PdRh₇ [Fm3̄m], substitutional indium impurity at the palladium site (In_Pd), substitution level 1/4 by r2SCAN meta-GGA -> substitution energy -0.89 eV
Ca2Ag [I4/mcm], neutral O interstitial, 24-atom cell by DFT-LDA -> density of states within about 0.4 eV of the Fermi level 0.707 states/eV per atom
InHfSc₂(110) [P4/mmm], 9.2-Å-thick slab by DFT-LDA (remark: doubtful: it includes the strain energy of another functional's geometry) -> surface energy 1.49 J/m2
TiAu2 [I4/mmm], (101) surface, 6.3 Å film by DFT (PBEsol) -> magnetic moment 0.16 μB/atom
TiZrSi [P31m] by r2SCAN meta-GGA -> lattice constant a 7.031 Å, lattice constant c 3.703 Å
NaCoNi2O6 [C2/m], (100) surface, 9.3 Å film by r2SCAN meta-GGA -> ionization potential 6.74 eV
KMgAuSe2 [P2/c], neutral Mg vacancy, 30-atom cell, from the pure elements by HSE06 hybrid DFT (remark: doubtful: it includes the strain energy of another functional's geometry) -> formation energy 4.09 eV
Mo₄Nb [Fmmm] by r2SCAN meta-GGA -> density of states within about 0.2 eV of the Fermi level 0.523 states/eV per atom
MnCu2Al Heusler alloy [Fm-3m], Si substituting for Al, 25% Si by r2SCAN meta-GGA -> density of states within about 0.4 eV of the Fermi level 0.286 states/eV per atom, net spin moment of the cell 15.13 μB, largest spin moment on one atom 3.896 μB
Hf₂Si (dihafnium silicide) [I4/mcm], substitutional indium impurity at the silicon site (In_Si), substitution level 1/8 by HSE06 hybrid DFT -> substitution energy 2.48 eV
Al₂ZnLaSi [I4mm], substitutional strontium impurity at the lanthanum site (Sr_La), substitution level 1/9 by DFT (PBEsol) -> substitution energy 0.75 eV
NaMgCuF6 [P312], neutral Cu interstitial, 27-atom cell by HSE06 hybrid DFT -> calculated gap between filled and empty levels 1.760 eV, net spin moment of the cell 5 μB, largest spin moment on one atom 1.243 μB